Computed values

YSc₂AlN₄ [Cmmm], point defect P_N (next to 1 Al, 4 Sc and 1 Y), 1 in 16 by r2SCAN -> a-axis length 6.405 Å, unit-cell edge length b 9.240 Å, cell parameter along the c axis 3.225 Å, average nearest-neighbor distance at the 6-coordinate dopant site 2.453 Å, volume change per atom 4.533 %
Pd₅Ge [C2/m] by r2SCAN -> a-axis length 5.533 Å, unit-cell edge length b 7.726 Å, cell parameter along the c axis 8.468 Å
Ti2AgAl3 [R-3m] by PBEsol -> a-axis length 5.181 Å, cell parameter along the c axis 12.34 Å
ScVCr₂O₆ [R3], point defect Ni_Cr (site 1 of 2), 1 in 8 by r2SCAN -> a-axis length 5.070 Å, cell parameter along the c axis 13.75 Å, average nearest-neighbor distance at the 6-coordinate dopant site 2.057 Å, volume change per atom 0.014 %
2H delafossite CuAlO₂, point defect As_O, 1 in 16 by r2SCAN -> a-axis length 2.865 Å, cell parameter along the c axis 11.61 Å, average nearest-neighbor distance at the 4-coordinate dopant site 2.431 Å, volume change per atom 4.472 %
Ca₂Ni₂Ga₃ [C2/m] by r2SCAN -> a-axis length 10.38 Å, unit-cell edge length b 3.970 Å, cell parameter along the c axis 7.124 Å, calculated density 5.295 g cm⁻³, average nearest-neighbor distance 2.545 Å, β (conventional cell) 119.7 deg
Hf3Ti3Al2 [Pmmm], Sn substituting for Al, 1 in 8 by r2SCAN -> a-axis length 4.216 Å, unit-cell edge length b 4.215 Å, cell parameter along the c axis 8.333 Å, average nearest-neighbor distance at the 12-coordinate dopant site 3.007 Å, volume change per atom 0.950 %
MgRh4ZnGa2 [P4/mmm] by r2SCAN -> a-axis length 4.253 Å, cell parameter along the c axis 6.013 Å
wurtzite MgTe [P63mc], Si substituting for Te, 1 in 18 by r2SCAN -> a-axis length 4.577 Å, cell parameter along the c axis 7.413 Å, average nearest-neighbor distance at the 4-coordinate dopant site 2.724 Å, volume change per atom -0.552 %
Cs2ZnP2Se6 [P-1] by PBEsol -> a-axis length 7.633 Å, unit-cell edge length b 7.712 Å, cell parameter along the c axis 12.54 Å
In7HgP4As4 [P1], middle pair by r2SCAN -> a-axis length 8.410 Å, unit-cell edge length b 8.434 Å, cell parameter along the c axis 12.87 Å, minimum distance between the two mercury atoms 5.955 Å
TiAuAl [F-43m] by r2SCAN -> a-axis length 6.068 Å